Computed values

At the HSE06+BSE level, SrPbMo2O8 in I-4 shows a binding energy of the lowest zero-momentum exciton of 1.064 eV, a lowest dipole-allowed exciton energy of 3.582 eV and an index of refraction n at a wavelength of 589 nm accounting for electron-hole attraction of 2.301.
According to HSE06+BSE, rhombohedral YCa₂SbO₆ in R3 has a binding energy of the lowest zero-momentum exciton of 1.106 eV, a lowest dipole-allowed exciton energy of 5.216 eV and an index of refraction n at a wavelength of 589 nm accounting for electron-hole attraction of 1.959.
According to HSE06+BSE, cubic Cs₂AgGaF₆ in Fm-3m has a binding energy of the lowest zero-momentum exciton of 2.163 eV and an index of refraction n at a wavelength of 589 nm accounting for electron-hole attraction of 1.609.
At the HSE06+BSE level, Ba2LaTaO6 in R-3 (remark: doubtful) shows a binding energy of the lowest zero-momentum exciton of 0.668 eV and an index of refraction n at a wavelength of 589 nm accounting for electron-hole attraction of 2.190.
At the HSE06+BSE level, rhombohedral CsNCO in R3m shows a binding energy of the lowest zero-momentum exciton of 2.193 eV, a lowest dipole-allowed exciton energy of 3.578 eV and an index of refraction n at a wavelength of 589 nm accounting for electron-hole attraction of 1.569.
According to HSE06+BSE, trigonal CsTlZrF₆ in P312 has a binding energy of the lowest zero-momentum exciton of 1.811 eV, a lowest dipole-allowed exciton energy of 4.654 eV and an index of refraction n at a wavelength of 589 nm accounting for electron-hole attraction of 1.658.
According to G0W0+BSE, orthorhombic hafnium(IV) oxide (HfO₂) in Pmn2₁ (shear strain of +2.25% between the [100] and [010] directions) has a binding energy of the lowest zero-momentum exciton of 0.582 eV and an index of refraction n at a wavelength of 589 nm accounting for electron-hole attraction of 2.208. In the lab, unstrained HfO2 (phase not stated) shows a refractive index of 1.95 (infrared).
According to HSE06+BSE, NaK2I3 in I4/mmm has a binding energy of the lowest zero-momentum exciton of 0.655 eV, a lowest dipole-allowed exciton energy of 4.015 eV and an index of refraction n at a wavelength of 589 nm accounting for electron-hole attraction of 1.989.
According to HSE06+BSE, tetragonal CaHgF₄ in P4/mmm has a binding energy of the lowest zero-momentum exciton of 1.373 eV, a R(589 nm) of 7.086 % and a n at 589 nm of 1.726.
At the HSE06+BSE level, monoclinic SrTiP₂O₈ in C2/m (with the lattice vectors of SrHfP₂O₈) shows a binding energy of the lowest zero-momentum exciton of 1.191 eV, a lowest dipole-allowed exciton energy of 3.253 eV and an index of refraction n at a wavelength of 589 nm accounting for electron-hole attraction of 1.972.
According to HSE06+BSE, monoclinic SrZrAs₂O₈ in C2/m (under 12 GPa pressure) has a binding energy of the lowest zero-momentum exciton of 0.797 eV, a lowest dipole-allowed exciton energy of 4.934 eV and an index of refraction n at a wavelength of 589 nm accounting for electron-hole attraction of 1.964.
According to G0W0+BSE, NaS in P-1 has a binding energy of the lowest zero-momentum exciton of 1.347 eV, a lowest dipole-allowed exciton energy of 3.111 eV and an index of refraction n at a wavelength of 589 nm accounting for electron-hole attraction of 1.911.
According to HSE06+BSE, rhombohedral KBe₂BO₃F₂ in R32 (under biaxial strain of -2.25% in the (10-10) plane, other dimensions fixed) has a binding energy of the lowest zero-momentum exciton of 1.311 eV, a lowest dipole-allowed exciton energy of 7.221 eV and an index of refraction n at a wavelength of 589 nm accounting for electron-hole attraction of 1.561. When unstrained KBe2BO3F2 (R32) is measured, the refractive index is 1.478 (single crystal, at 632.8 nm, in the basal plane).
At the G0W0+BSE level, monoclinic C₂Cl₄S₂ in P2₁/c shows a binding energy of the lowest zero-momentum exciton of 2.058 eV, a lowest dipole-allowed exciton energy of 5.230 eV and an index of refraction n at a wavelength of 589 nm accounting for electron-hole attraction of 1.862.
At the HSE06+BSE level, delafossite silver aluminium oxide in R-3m (under 3 GPa pressure) shows a binding energy of the lowest zero-momentum exciton of 0.428 eV, a lowest dipole-allowed exciton energy of 3.875 eV and an index of refraction n at a wavelength of 589 nm accounting for electron-hole attraction of 2.470.
At the HSE06+BSE level, orthorhombic Mg₂WO₅ in Cmcm shows a binding energy of the lowest zero-momentum exciton of 1.483 eV, a lowest dipole-allowed exciton energy of 3.390 eV and an index of refraction n at a wavelength of 589 nm accounting for electron-hole attraction of 2.100.
At the HSE06+BSE level, trigonal YHfNbO₆ in P-31c shows a binding energy of the lowest zero-momentum exciton of 1.101 eV, a lowest dipole-allowed exciton energy of 4.266 eV and an index of refraction n at a wavelength of 589 nm accounting for electron-hole attraction of 2.155.
At the HSE06+BSE level, orthorhombic RbCa₂Cl₅ in Immm (under 4.5 GPa pressure) shows a binding energy of the lowest zero-momentum exciton of 0.864 eV and an index of refraction n at a wavelength of 589 nm accounting for electron-hole attraction of 1.873.
At the HSE06+BSE level, SrHSBr in P63mc shows a binding energy of the lowest zero-momentum exciton of 1.090 eV and an index of refraction n at a wavelength of 589 nm accounting for electron-hole attraction of 1.927.
At the HSE06+BSE level, trigonal SrHfV₂O₈ in P-3m1 shows a binding energy of the lowest zero-momentum exciton of 1.349 eV, a lowest dipole-allowed exciton energy of 3.431 eV and an index of refraction n at a wavelength of 589 nm accounting for electron-hole attraction of 2.059.
At the HSE06+BSE level, monoclinic La₂SeSO₆Cl₂ in Pm (remark: doubtful) shows a binding energy of the lowest zero-momentum exciton of 1.279 eV, a lowest dipole-allowed exciton energy of 4.485 eV and an index of refraction n at a wavelength of 589 nm accounting for electron-hole attraction of 1.806.
At the HSE06+BSE level, trigonal BaLuO₆Br in P312 (under 3 GPa pressure) (remark: doubtful) shows a binding energy of the lowest zero-momentum exciton of 1.265 eV.
According to G0W0+BSE, monoclinic lanthanum dititanate (La₂Ti₂O₇) in C2/m (remark: doubtful) has a binding energy of the lowest zero-momentum exciton of 1.154 eV, a lowest dipole-allowed exciton energy of 5.065 eV and an index of refraction n at a wavelength of 589 nm accounting for electron-hole attraction of 2.028.
According to HSE06+BSE, orthorhombic Cs₂P₂SO₅ in Imm2 (+1% (001) biaxial strain) has a binding energy of the lowest zero-momentum exciton of 2.474 eV and an index of refraction n at a wavelength of 589 nm accounting for electron-hole attraction of 1.682.